DFT results

When Sr2NiGa3 (Pmm2) is calculated with r²SCAN, the nickel 3d occupation number per atom is 9.0, the centroid of the occupied Ni 3d PDOS (EF = 0) is -1.49 eV, the gallium 4s occupation number per atom is 1.3, the centroid of the occupied Ga 4s PDOS (EF = 0) is -6.25 eV, the gallium 4p occupation number per atom is 2.6 and the centroid of the occupied Ga 4p PDOS (EF = 0) is -1.97 eV.